formula & symmetry & case & functional & result \\
\hline
LaY₂In & No. 119 & (100) slab, 7.1 Å thick film & vdW-DF-cx & calculated band gap E_g 0.00 eV \\
CuGeAsSe & No. 160 & (11-20) slab, 3.9 Å thick film & PET-OMat-S (machine-learned potential) & surface energy γ 0.39 J/m^2 \\
Mg2GaGe & P21/m & (010) surface, 7.9 Å film & SOGGA & mean density of states in a window of roughly ±0.2 eV centred on E_F 0.428 states/eV per atom \\
Cu₂Sb₂Se₅ & No. 12 & 2D sheet, 1-layer-thick film & vdW-DF2 & mean density of states in a window of roughly ±0.2 eV centred on E_F 0.689 states/eV per atom \\
BaAg2SiSe2Te2 & Fmm2 & Cl substituting for Se, 1 in 8 & hybrid DFT (HSE06) & calculated widest band gap in the vicinity of the Fermi level 0.944 eV; calculated E_LUMO − E_HOMO 0.000 eV \\
Pt₂CuAl & No. 123 & Cd substitutional on Cu, 1/8 substitution & r²SCAN+D3(BJ) & mean density of states in a window of roughly ±0.4 eV centred on E_F 0.195 states/eV per atom \\
sodium iodate & No. 62 & (100) slab, 6.4 Å thick film & DFT (PBEsol) & surface energy γ 0.30 J/m^2 \\
Hf2Sn2S3Se5 & P3m1 & As substituting for Se (site 3 of 5), 1 in 15 & HSE06+D3(BJ) & calculated widest band gap in the vicinity of the Fermi level 0.665 eV; calculated E_LUMO − E_HOMO 0.000 eV \\